First-principles data

| compound | system | method | remark | result |
|---|---|---|---|---|
| surface reaction CH2C(CH)OH_ads → CH2C(CH)O_ads + H_ads on single-crystal Ru(0001) | - | optB88-vdW//rev-vdW-DF2 | the same calculation in rev-vdW-DF2 missed its lab check | intrinsic activation energy of the surface step, from the adsorbed reactant 0.68 eV |
| Ti(NH3)I3* → TiI3* + NH3* on N/Ti-terminated TiN(100) | - | rev-vdW-DF2 | this method missed its lab check; the saddle has no imaginary mode on a rigid slab | intrinsic activation energy of the surface step, from the adsorbed reactant 0.47 eV |
| cyclo[CCCH(O)CHCH](ads) → CCHCHCH(C)O(ads) on Ir(211) | - | rev-vdW-DF2 | this method missed its lab check | intrinsic activation energy of the surface step, from the adsorbed reactant 0.83 eV |
| reaction cyclo[CH2CH2CH2CHCH]* → cyclo[CH2CH2CHCHCH]* + H* on Si-terminated C49-TiSi2(021) (axes a < c < b) | - | RPBE//rev-vdW-DF2 | - | intrinsic activation energy of the surface step, from the adsorbed reactant 1.30 eV; ETS − E(gas-phase reactant) 1.05 eV |
| fragmentation of adsorbed RuH(PF3) into RuH and PF3 adspecies on Al-terminated RuAl(100) | - | rev-vdW-DF2 | this method missed its lab check | intrinsic activation energy of the surface step, from the adsorbed reactant 1.77 eV |
| loss of one H atom from adsorbed CH3CH2CH3 to the surface, forming CH3CH2CH2* and H*, on Si-terminated TaSi2(10-12) | - | optB88-vdW//rev-vdW-DF2 | the same calculation in rev-vdW-DF2 missed its lab check | intrinsic activation energy of the surface step, from the adsorbed reactant 1.35 eV; ETS − E(gas-phase reactant) 0.95 eV |
| reaction Rh(C2H4)2(Cp)* → Rh(cyclo[CCHCHCHCH])(C2H4)2* + H* on Rh(111) precovered with 3.8 NH per nm² | 1.57 nm² cell | optB88-vdW//rev-vdW-DF2 | the same calculation in rev-vdW-DF2 missed its lab check on clean surfaces' barriers | intrinsic activation energy of the surface step, from the adsorbed reactant 0.61 eV; ΔETS relative to the clean surface (gas-phase reference for both) 0.45 eV |
| loss of one Cl atom from adsorbed MoCl5 to the Mo(110) surface, leaving MoCl4* and Cl*, at a NH precoverage of 10.7 per nm² | 1.12 nm² cell | rev-vdW-DF2 | this method missed its lab check on clean surfaces' barriers; the layer rearranges into a higher form than its reference, and a lower one may exist; an adsorbed state may be short-lived; the barrier may be too high, as the path starts above the reactants' lowest state | intrinsic activation energy of the surface step, from the adsorbed reactant 1.20 eV |
| surface reaction CHNH_ads → CNH_ads + H_ads on single-crystal W(110) | - | rev-vdW-DF2 | this method missed its lab check | intrinsic activation energy of the surface step, from the adsorbed reactant 1.16 eV |
| PH3(ads) → PH2(ads) + H(ads) on Ni-terminated δ-Ni2Si(100) (axes b < a < c) | - | rev-vdW-DF2 | this method missed its lab check | intrinsic activation energy of the surface step, from the adsorbed reactant 0.12 eV; ETS − E(gas-phase reactant) -1.41 eV |
| the reaction SiFN(CH3)2* → N(CH3)2* + SiF* on Ni/Si-terminated NiSi(111) | - | r2SCAN+rVV10//rev-vdW-DF2 | the same calculation in rev-vdW-DF2 missed its lab check; the surface itself rearranges | intrinsic activation energy of the surface step, from the adsorbed reactant 0.71 eV |
| reaction CH2C* → CHC* + H* on Si-terminated ZrSi2(021) (axes c < a < b) | - | RPBE//rev-vdW-DF2 | - | intrinsic activation energy of the surface step, from the adsorbed reactant 1.05 eV |
| the reaction Al(CH2CHCH2)I* → Al(CH2CHCH2)* + I* on Al/Ni-terminated NiAl(110) | - | rev-vdW-DF2 | this method missed its lab check; only an estimate, as no saddle converged | intrinsic activation energy of the surface step, from the adsorbed reactant 0.11 eV |
| fragmentation of surface-bound Mo(NH)Cl2 into surface-bound MoCl2 and NH on the (001) face of beta-Mo2N terminated by molybdenum and nitrogen | - | RPBE//rev-vdW-DF2 | - | intrinsic activation energy of the surface step, from the adsorbed reactant 1.06 eV |
| dissociation of SiClF3* into SiClF2* and F* on Si-terminated hexagonal MoSi2(10-11) | - | RPBE//rev-vdW-DF2 | the reactant is unbound in this method, so this means little | intrinsic activation energy of the surface step, from the adsorbed reactant 1.15 eV |
| fragmentation of adsorbed CCCCC into CCC and C2 adspecies on Si-terminated CoSi2(111) | - | rev-vdW-DF2 | this method missed its lab check; the surface itself rearranges | intrinsic activation energy of the surface step, from the adsorbed reactant 1.60 eV |